{"formula": "WMoTe2Se2", "case": "2D sheet", "xc": "PW91", "remark": "doubtful: it includes the strain energy of another functional's geometry", "energy of mixing from WMoSe4 and WMoTe4 as such sheets [meV/atom]": 9.559}